DFT results

Compound & System & Functional & Remark & Segregation energy from an interstitial site in bulk Cu (negative if bound) (most stable site) [eV] \\
\hline
H-doped Σ9 (221)[1-10] symmetric tilt grain boundary of fcc Cu & areal solute density 1/0.77 nm⁻² & RPBE & the same calculation in r2SCAN missed its lab check & -0.15 \\